| Formula | Space group | Theory | Opposite-spin valence band edge below the VBM [eV] | Opposite-spin CBM relative to the overall CBM [eV] |
|---|---|---|---|---|
| monoclinic Cl6 Li1 U1 | #5 | r2SCAN+rVV10 | 0.90 | 0.29 |
| monoclinic Cl6 Na1 Np1 | #12 | r2SCAN+rVV10 | 0.89 | 0.75 |